First-principles data

bare Mo(110), surface Mo atom (bonded to 10 Mo, and to 2 C of the adsorbate; 0.1 Å below the adsorbate-free surface's top heavy atom) beside intact adsorbed Cr(CO)6, coverage 0.89 per nm²; r²SCAN ΔSCF on r²SCAN+rVV10 geometries (remark: its lab check passed, but had no case like this); Mo 3d5/2 BE (vs. EF, one-point calibration to experiment) 227.46 eV; Mo 3d5/2 BE shift from the substrate signal -0.43 eV; initial-state Mo 3d5/2 chemical shift referenced to the substrate signal -0.41 eV; final-state contribution to the Mo 3d5/2 core-level shift relative to the substrate peak -0.02 eV
SiO₂ (amorphous, dried, strained and exposed Si, free OH: 1.4/nm²), Mo atom (bonded to 12 C, and to Si of the surface) of intact adsorbed Mo(C6H6)2, θ = 0.69 nm⁻²; PBEsol ΔSCF on r²SCAN+rVV10 geometries (remark: its lab check passed, but had no case like this; one small patch, and a learned potential made the glass; the surface is metastable, as it has a lower form; its calibration, in a metal, may not carry over; less sure for a transition metal in a compound); Mo 3d5/2 core-level binding energy (CLBE, from the surface's pre-adsorption vacuum level, aligned to one measured peak) 234.31 eV
a-Ta₂O₅ with OH coverage of 4.7 nm⁻², Mo atom (bonded to 2 O and 2 Cl, and to 2 O of the surface) of intact adsorbed MoO2Cl2, θ = 0.79 nm⁻²; PBEsol ΔSCF on r²SCAN+rVV10 geometries (remark: its lab check passed, but had no case like this; one small patch, and a learned potential made the glass; the surface is metastable, as it has a lower form; its calibration, in a metal, may not carry over; less sure, as electrons probably drifted into a level that the hole pulls down; functionals disagree widely; less sure for a transition metal in a compound); Mo 3d5/2 core-level binding energy (CLBE, from the surface's pre-adsorption vacuum level, aligned to one measured peak) 236.90 eV
amorphous SiO2 between Mo(110) electrodes with 1.8 more O per nm², Mo atom (bonded to 1 O at 2.36 Å, 8 Mo at 2.52 to 3.05 Å and 1 La at 3.10 Å; bonded to the added La; in the electrode's outer plane) at La on Mo's site (1.6 Å into the amorphous SiO2 from the electrode's outer plane) in a stack; r²SCAN ΔSCF (remark: atoms' shifts narrowly missed their lab check; one small model of the interface; the stack has a lower, rebuilt form; includes a wider rearrangement of the stack; atoms move off their sites); Fermi-level-referenced Mo 3d5/2 binding energy (calibrated with one measured line) 227.57 eV; Mo 3d core-level shift relative to the mean binding energy inside the defect-free electrode -0.50 eV